Simulation summary

DFT-LDA predicts that Cu2Ni5Co (Pm, #6) (remark: doubtful: it includes the strain energy of another functional's geometry) has a mixing energy relative to Ni3Cu and Co3Cu in the R-3m structure of 5.215 meV atom⁻¹.